Computed values

r2SCAN run on Ba2MgAu6Al, (11-20) film, about 10 Å thick (on the ordered crystal's own axes), with Pt for the outermost Au finished: work function φ = 3.5 eV
HSEsol run on MnNiN2 (I-42d), (110) surface, 9.0 Å film finished: work function φ = 5.2 eV
vdW-DF2 run on Sc5Co (C2/m), (100) surface, 10.1 Å film finished: work function φ = 3.5 eV
r2SCAN+SOC run on D019 Co3Pt, (0001)-oriented surface, 4.1 Å film finished: work function φ = 5.0 eV
HSEsol run on RhNi3 (#221), (111)-oriented surface, 6.2 Å film (remark: doubtful) finished: work function φ = 4.4 eV
HSE12 run on BaNiF6 (barium hexafluoronickelate(IV)), (11-20) slab, about 11 Å thick, with Br for the outermost F (remark: doubtful: this k-mesh is coarse for a metal) finished: work function φ = 6.2 eV
r2SCAN+SOC run on LaAgZn2 (#62), (001)-oriented surface, 15.3 Å film finished: work function φ = 2.8 eV
LDA run on TiS2 (titanium disulfide) (#186), 2D sheet, 1 layer (remark: doubtful) finished: work function φ = 6.0 eV
r2SCAN+D3(BJ)-ATM run on Ta2Pt3S2Se8 (#12), 2D sheet, 1 layer finished: work function φ = 5.3 eV
HSE06 run on Bi2Te3 (bismuth telluride), neutral missing bismuth atom (VBi) (6-fold site) in a sheet, 30-atom cell (remark: doubtful) finished: work function φ = 4.2 eV
BLYP run on Zn2ZrGe2 (#63), (110)-oriented surface, 11.2 Å film finished: work function φ = 4.2 eV
optB88-vdW run on HfPtNiIn, (110) slab, about 9 Å thick finished: work function φ = 4.5 eV